Computed values

[PBEsol ΔSCF on r2SCAN+rVV10 geometries] amorphous SiO2 surface with OH at an areal density of 4.1 nm⁻², C atom (in a molecule with no bond to the surface; bonded to 2 H and 2 C; one of 2 alike) of intact adsorbed BuNH2, 0.69 nm⁻² coverage (remark: not checked against measurements; one small patch, and a learned potential made the glass; the surface is metastable, as it has a lower form): core-level C 1s binding-energy shift (relative to C bonded to 2 H and 2 C in gaseous BuNH2, a mean over 2 such atoms) = -0.67 eV
[r2SCAN ΔSCF on r2SCAN+rVV10 geometries] amorphous HfO2 surface with OH at an areal density of 6.7 nm⁻², C atom (in a molecule with no bond to the surface; bonded to 3 H and C; one of 2 alike) of intact adsorbed 3-hexyne, 0.84 nm⁻² coverage (remark: not checked against measurements; one small patch, and a learned potential made the glass): core-level C 1s binding-energy shift (relative to C bonded to 3 H and C in gaseous hexyne) = -1.12 eV, initial-state part of the C 1s shift (relative to C bonded to 3 H and C in gaseous hexyne) = -0.05 eV, final-state (screening) part of the C 1s shift (relative to C bonded to 3 H and C in gaseous hexyne) = -1.07 eV